## tantalum (#229), under uniaxial strain perpendicular to (110), in-plane lattice parameters fixed
r2SCAN results
remark: past the first instability in r2SCAN
frequency of the softest non-translational phonon mode in a small supercell under 9% tensile strain (negative values denote imaginary modes): -0.52 THz
frequency of the softest non-translational phonon mode in a small supercell under 12% tensile strain (negative values denote imaginary modes): -1.01 THz
frequency of the softest non-translational phonon mode in a small supercell under 18% tensile strain (negative values denote imaginary modes): -1.47 THz
frequency of the softest non-translational phonon mode in a small supercell under 27% tensile strain (negative values denote imaginary modes): -1.65 THz

## Si (Fd-3m), in compression along [110], other stresses relaxed
r2SCAN results
lowest normal-mode frequency of a small supercell at 14% compression strain (center-of-mass translations omitted, negative for an unstable mode): 3.41 THz

## TiN (Fm-3m), under a constant hydrostatic pressure of 8 GPa, in shear on (110) along [1-10], other stresses relaxed, stress and strain counted from the hydrostatic state
r2SCAN results
remark: past the first instability in r2SCAN
lowest phonon frequency at 14% shear strain (small-supercell wavevectors, translational modes excluded, negative if imaginary): -1.24 THz
lowest phonon frequency at 17.5% shear strain (small-supercell wavevectors, translational modes excluded, negative if imaginary): -6.76 THz

## lithium tantalate (#161), structure type LiNbO3, compressive load ∥ [2-1-10], other σij = 0
r2SCAN results
lowest normal-mode frequency of a small supercell at 14% compression strain (center-of-mass translations omitted, negative for an unstable mode): 2.87 THz

## Ge (Fd-3m), in uniaxial strain normal to (100), lateral lattice held
r2SCAN results
frequency of the softest non-translational phonon mode in a small supercell under 27% tensile strain (negative values denote imaginary modes): 1.82 THz

## MoSi2 (I4/mmm), C11b structure, in shear on (001) along [110], other stresses relaxed
r2SCAN results
lowest phonon frequency at 21% shear strain (small-supercell wavevectors, translational modes excluded, negative if imaginary): 2.89 THz

## tungsten disilicide (#139), C11b phase, under uniaxial compressive stress along [001]
r2SCAN results
remark: past the first instability in r2SCAN
lowest normal-mode frequency of a small supercell at 18% compression strain (center-of-mass translations omitted, negative for an unstable mode): -3.32 THz
lowest normal-mode frequency of a small supercell at 20% compression strain (center-of-mass translations omitted, negative for an unstable mode): -5.41 THz
lowest normal-mode frequency of a small supercell at 30% compression strain (center-of-mass translations omitted, negative for an unstable mode): -14.29 THz

## molybdenum (#229), (112)[-1-11] shear with a fixed superimposed hydrostatic pressure of 4 GPa, other stresses relaxed to their hydrostatic values, stress and strain in excess of the hydrostatic preload
r2SCAN results
lowest phonon frequency at 17.5% shear strain (small-supercell wavevectors, translational modes excluded, negative if imaginary): 2.51 THz

## ruthenium aluminide (#221), pure shear stress on the (110) plane in the [1-10] direction
r2SCAN results
lowest phonon frequency at 23.5% shear strain (small-supercell wavevectors, translational modes excluded, negative if imaginary): 1.62 THz

## W (Im-3m), in uniaxial strain normal to (110), lateral lattice held
r2SCAN results
frequency of the softest non-translational phonon mode in a small supercell under 15% tensile strain (negative values denote imaginary modes): 1.99 THz
frequency of the softest non-translational phonon mode in a small supercell under 21% tensile strain (negative values denote imaginary modes): 0.69 THz

## CoSi2 (Fm-3m), fluorite-type structure, in shear on (001) along [100], other stresses relaxed
r2SCAN results
lowest phonon frequency at 7% shear strain (small-supercell wavevectors, translational modes excluded, negative if imaginary): 2.02 THz

## iridium (#225), tensile axis ∥ [210], all other σij = 0
r2SCAN results
frequency of the softest non-translational phonon mode in a small supercell under 5% tensile strain (negative values denote imaginary modes): 2.34 THz
frequency of the softest non-translational phonon mode in a small supercell under 7.5% tensile strain (negative values denote imaginary modes): 1.23 THz

## gallium arsenide (#216), uniaxial tension along [111] superimposed on a constant hydrostatic pressure of 4 GPa, other stress components relaxed, stress and strain relative to the hydrostatic state
r2SCAN results
frequency of the softest non-translational phonon mode in a small supercell under 15% tensile strain (negative values denote imaginary modes): 2.04 THz

## aluminum (#225), uniaxial tension along [100] superimposed on a constant hydrostatic pressure of 8 GPa, other stress components relaxed, stress and strain relative to the hydrostatic state
r2SCAN results
remark: past the first instability in r2SCAN
frequency of the softest non-translational phonon mode in a small supercell under 17.5% tensile strain (negative values denote imaginary modes): -0.70 THz
frequency of the softest non-translational phonon mode in a small supercell under 20% tensile strain (negative values denote imaginary modes): -1.94 THz
frequency of the softest non-translational phonon mode in a small supercell under 30% tensile strain (negative values denote imaginary modes): -3.73 THz

## gallium nitride (#186), wurtzite phase, under uniaxial compressive stress in the [0001] direction
r2SCAN results
lowest normal-mode frequency of a small supercell at 12% compression strain (center-of-mass translations omitted, negative for an unstable mode): 3.60 THz

## hafnium oxide (#14), baddeleyite phase, a < b < c, β = 100°, under hydrostatic tensile stress
r2SCAN results
lowest phonon frequency at 3% mean linear strain (small-supercell wavevectors, translational modes excluded, negative if imaginary): 2.26 THz